With DFT (r2SCAN), we obtain for ordered Ga0.4Al0.6As (space group #8) a calculated E_g^dir of 1.873 eV.

With HLE16, we obtain for Ca3PClBr2 (space group #123) (in the unit cell of Ca3AsClBr2) a calculated E_g^dir of 2.265 eV.

With r2SCANh, we obtain for ZnY2SnN4 (space group #121) a calculated E_g^dir of 2.558 eV.

With TPSSh, we obtain for Cd5HgSe4Te2 (space group #156) a calculated E_g^dir of 0.511 eV.

With DD-r2SCANH, we obtain for BeCdZnSe3 (space group #44) (uniaxial ε_[010] = -3.6%, ε_⊥ = 0) a calculated E_g^dir of 2.679 eV.

Calculations on Sb2Sc2Se3Te3 (space group #160) with DFT (LDA) yield a calculated E_g^dir of 0.473 eV.

With hybrid DFT (HSE06), we obtain for TiZr2S2Se4 (space group P3m1) (at 0.5 GPa) a calculated E_g^dir of 0.801 eV.

With vdW-DF3-opt1, we obtain for Zr2PtS6 (space group P-31m) a calculated E_g^dir of 1.222 eV.

With DD-RSH-CAM, we obtain for Ca2HgO2I2 (space group #12) (in the unit cell of Ca2HgO2Br2) a calculated E_g^dir of 4.497 eV.

With GW (G0W0@HSE06), we obtain for SF6 (space group #229) (at p = 6 GPa) a calculated E_g^dir of 13.40 eV.

Calculations on C6H9N3S2 (space group #4) (-1.2% equibiaxial strain in (001)) with r2SCAN-L yield a calculated E_g^dir of 2.054 eV.

Calculations on TiPt2S5Se (space group #156) with M06-SX yield a calculated E_g^dir of 1.139 eV.

With hybrid DFT (HSE06), we obtain for Ag2SnWO6 (space group R3) a calculated E_g^dir of 2.975 eV.

Calculations on ordered GaTe0.25Se0.75 (space group #8) with HSE06+D3(BJ) yield a calculated E_g^dir of 1.540 eV.

Calculations on MgCdSSe (space group #160) (-1.5% uniaxial strain parallel to [0001]) with hybrid DFT (HSE06) yield a calculated E_g^dir of 2.243 eV, an E_strain of 1.241 meV/atom and an axial stress under uniaxial loading (tensile positive) of -1.016 GPa.

With WC, we obtain for Sn2Ge2SeSTe2 (space group #6) (at p = 3 GPa) a calculated E_g^dir of 0.200 eV.

With DD-PBE0, we obtain for ordered In0.5Al0.5Cl3 (space group #5) a calculated E_g^dir of 6.714 eV and a median energy of optical transitions of 12.49 eV.

With DFT (r2SCAN), we obtain for KAuCdS2 (space group P2/c) a calculated E_g^dir of 2.821 eV.

With hybrid DFT (HSE06), we obtain for MgZnSn2P4O16 (space group #12) a calculated E_g^dir of 4.970 eV.

Calculations on BeCd3Te4 (space group #121) (applied [100]–[001] shear of +3.38%) with DFT (r2SCAN) yield a calculated E_g^dir of 1.571 eV.

Calculations on Ba3In2O6 (space group #139) (-0.8% equibiaxial strain in (001)) with hybrid DFT (HSE06) yield a calculated E_g^dir of 2.928 eV and a median energy of optical transitions of 9.379 eV.

In the lab, unstrained SnO2 (tetragonal, P42/mnm) shows a band gap of 3.6 eV. Calculations on rutile SnO2 (space group #136) (-0.8% uniaxial strain parallel to [110]) with hybrid DFT (HSE06) yield a calculated E_g^dir of 2.975 eV, an E_strain of 0.909 meV/atom and an axial stress under uniaxial loading (tensile positive) of -2.991 GPa.

With PBE0, we obtain for LuScTl2Se4 (space group #10) a calculated E_g^dir of 2.245 eV.

Calculations on SrAg2Te2 (space group #15) with hybrid DFT (HSE06) yield a calculated E_g^dir of 1.819 eV and a directionally averaged hole effective mass (harmonic mean) of 0.407 m₀.